Ti5Si (space group R32), (10-10) surface, 7.2 Å film
functional: r2SCAN meta-GGA
E$_{surf}$: 2.17 J/m2

rhombohedral C1 Pd2 V2 (space group No. 166), (10$\bar{1}$1)-oriented surface, 9.8 Å film
functional: PET-MAD-S 1.6 (machine-learned potential)
E$_{surf}$: 2.03 J/m2

monoclinic As3 B2 In2 P1 (space group No. 8), (010)-oriented surface, 7.5 Å film
functional: DFT-LDA
remark: doubtful: it includes the strain energy of another functional's geometry
E$_{surf}$: 0.41 J/m2

trigonal As2 La1 Pt2 Sr1 (space group No. 164), (11$\bar{2}$0)-oriented surface, 8.6 Å film
functional: BEEF-vdW
remark: doubtful: it includes the strain energy of another functional's geometry
E$_{surf}$: 1.00 J/m2

hexagonal Al1 Co3 Nb2 (space group No. 194), (10$\bar{1}$0)-oriented surface, 4.2 Å film
functional: GGA-PBEsol
E$_{surf}$: 3.05 J/m2

tetragonal As3 Ga5 Sb2 (space group No. 119), (100)-oriented surface, 4.1 Å film
functional: MS-PBEl
remark: doubtful: it includes the strain energy of another functional's geometry
E$_{surf}$: 0.42 J/m2

Y2IrNi (space group Fm-3m), (110) surface, 11.9 Å film
functional: BLYP
remark: doubtful: it includes the strain energy of another functional's geometry
E$_{surf}$: 1.04 J/m2

trigonal Au1 Pt2 Te3 (space group No. 164), (0001)-oriented surface, 15.3 Å film
functional: r2SCAN meta-GGA
E$_{surf}$: 0.24 J/m2